With r²SCAN, we obtain for N_O in amorphous In-Ga-Zn-O (In:Ga:Zn = 2:1:2) (original local environment of the O site: 1 Ga at 1.94 Å, 2 Zn at 1.98 and 1.99 Å, 1 In at 2.22 Å) (remark: a learned potential made the glass; not checked against measurements, and a related check on crystals missed; a single hole may be bound too weakly; one site in one model; includes a lasting rearrangement of the glass) an effective correlation energy U_eff of -0.11 eV.

Calculations on a Zn atom (bonded to 4 O; 3.77 Å from the defect) at an O vacancy holding two H (charge +2; as one H on metal and a hydroxyl; the missing O was bonded to 2 In and 1 Ga; nearest metals Ga at 1.7 Å, In at 2.0 Å, In at 2.4 Å, Ga at 3.3 Å and Zn at 3.8 Å) in low-density amorphous structure of InGaZnO4 at 4.75 grams per cubic centimetre with r²SCAN (remark: such values missed their lab check; a learned potential made the glass) yield a ⁶⁷Zn NMR quadrupolar coupling parameter C_Q of -26.5 MHz and an electric field gradient asymmetry parameter of 0.80.

With optB88-vdW//rev-vdW-DF2, we obtain for the reaction Al(CH3)I2* → AlI2* + CH3* on Al-terminated Al3Ti(110) (remark: the same calculation in rev-vdW-DF2 missed its lab check) a barrier height from the adsorbed reactant to the transition state of 0.32 eV and an ETS relative to the gas-phase reactant of -1.67 eV.

Calculations on the aqueous cleavage of the B-O bond of B(OH)2-OPO(OH)2 (a cluster model of borophosphosilicate glass) by acid hydrolysis with H3O⁺ (explicit solvation by 3 further H2O, 1 mol dm⁻³ etchant, by an associative mechanism) with ωB97M-V/SMD//B3LYP-D4 (remark: this method missed its lab check; in ωB97M-V/SMD it lies below a neighboring minimum, so is no barrier from that side; probably too high, as the hydronium must stay beside the bond) yield a Gibbs free energy change from the isolated reactants to the second transition state (hydrogen transfer) at 25 °C of 34.9 kJ/mol.

With r2SCAN+rVV10, we obtain for a trilayer with MoS2 as the bottom and middle layers, WS2 as the top layer and AbA CaC AcA stacking order (stacking order: bottom → top, anions: uppercase, in-plane lattices: strained to match) (remark: not checked against measurements) an Ev(Γ) vs. top-surface vacuum level of -5.517 eV, a VBM weight on layer 1 from the bottom of 19 %, a VBM weight on layer 2 from the bottom of 52 %, a VBM weight on layer 3 from the bottom of 29 %, an E_CBM at K w.r.t. the vacuum above the top surface of -4.359 eV and a contribution of layer 1 from the bottom to the conduction band minimum of 0.00 %.

Calculations on gaseous C2F3Cl (name: chlorotrifluoroethylene) with r2SCAN-D4//ωB97X-D3(BJ) (remark: not checked against measurements) yield an anion VDE of 3.02 eV.

Calculations on HCOOH adsorbed on Si0.5Ge0.5(100)-(2×1), with one Cl on each dimer atom (coverage 0.82 per nm², intact) with HSE06-D3//r2SCAN+rVV10 (remark: not checked against measurements; one random arrangement of the alloy) yield an adsorption energy (negative if bound) of -0.39 eV.

Calculations on the Ag–Sn pair (neutral atoms, isolated) (lowest electronic state found, head-on collision, vs. center-of-mass energy) with scalar-relativistic CCSD(T) (remark: not checked against measurements) yield a distance of closest approach at 1 eV of 2.030 Å, a distance of closest approach at 3 eV of 1.918 Å, a distance of closest approach at 10 eV of 1.722 Å, a distance of closest approach at 30 eV of 1.495 Å, a distance of closest approach at 100 eV of 1.229 Å and a distance of closest approach at 300 eV of 0.974 Å.

Calculations on Si at the Σ11 (113)[1-10] symmetric tilt grain boundary in fcc Ir (1.17 solute atoms per nm²) with r²SCAN (remark: this method missed its lab check) yield a segregation energy at the most stable site, relative to the most stable site in bulk Ir (negative = bound) of -0.54 eV.

With transition-state theory on HSE06-D3(BJ)//r2SCAN+rVV10 with a ωB97M-V cluster correction, we obtain for the etch step (*Ge)(*GeH)2GeH + HF(g) + H2O(g) → (*Ge)(*GeH)2GeF + H2(g) + H2O(g) (HF replacing H, with H2O as the proton's relay) on H-covered Ge(110) with one adatom bound to each topmost Ge (A_cell = 1.36 nm²) (remark: r2SCAN+rVV10 missed its lab check on barriers) a log₁₀ of the surface reaction rate constant k (s⁻¹) from the adsorbed state at 25 °C of -17.9, a log₁₀ of the surface reaction rate constant k (s⁻¹) from the adsorbed state at 250 °C of -5.6 and a log₁₀ of the surface reaction rate constant k (s⁻¹) from the adsorbed state at 600 °C of 0.9.

Calculations on a free-standing 1.24 nm thick (110) film of RuSi (Pm-3m) (6 atomic layers, 300 K, current along [001]) with PBEsol on rescaled r2SCAN geometries (remark: not checked against measurements) yield a G_ball/W (ΔEF = -0.2 eV) of 12.7 G₀/nm, a G_ball/W (ΔEF = -0.1 eV) of 12.5 G₀/nm, a G_ball/W (ΔEF = +0.1 eV) of 11.7 G₀/nm and a G_ball/W (ΔEF = +0.2 eV) of 11.2 G₀/nm.

With RPBE//rev-vdW-DF2, we obtain for SiH2Br on Si-terminated TaSi2(10-12) (remark: the same calculation in rev-vdW-DF2 missed its lab check) a formation energy referenced to gas-phase SiH4, HBr and H2 of -1.03 eV.